Formula  Symmetry  Method  Remark  Energy of mixing ΔE_mix (reference states: Sr3SiCl2 and Pb3SiCl2, both in space group Immm) [meV/atom]
SrPb5Si2Cl4  C2/m  r²SCAN  doubtful: the cell and its end members may not have kept one structure  -83.04